Computed values

Task: estimate the transition-state theory on ωB97M-V//r²SCAN+rVV10 result for the reaction O-H* + MoCl5 → O-MoCl4* + HCl on amorphous HfO2 surface bearing 6.7 OH groups per nm² (1.19 nm² cell, gas at 10 Pa) (remark: r2SCAN+rVV10 missed its lab check on sticking probabilities; one patch of a glass that a learned potential made; the saddle may be that of another motion; with estimated vibrations).
Answer: lg of the reactive collision probability at the surface at 250 °C 0.0

Task: estimate the transition-state theory on r²SCAN+rVV10 result for the reaction AlCl3 → AlCl2* + Cl* on bare W(110) (1.13 nm² cell, gas at 10 Pa) (remark: this method missed its lab check on sticking probabilities; an upper limit; no saddle was found).
Answer: lg of the reactive collision probability at the surface at 250 °C 0.0